* RbO3Br in No. 160, under biaxial strain of +1% in the (0001) plane: DFT-r2SCAN (remark: doubtful) average nearest-neighbor distance 1.952 Å
* rutile-type SiO2, uniaxial ε_[110] = -3.6%, ε_⊥ = 0: DFT-PBEsol average nearest-neighbor distance 1.752 Å, minimum first-shell distance around Si 1.741 Å, distance from silicon to the furthest atom in its first coordination sphere 1.806 Å
* LuCdGe in No. 194, lattice fixed to that of LuAuGe: DFT-PBEsol average nearest-neighbor distance 2.713 Å, mean bond length between the Cd site and its 7 nearest neighbours 2.844 Å
* NiCu in No. 166, lattice fixed to that of PtCu: DFT-PBEsol average nearest-neighbor distance 2.637 Å, mean bond length between the Ni site and its 12 nearest neighbours 2.666 Å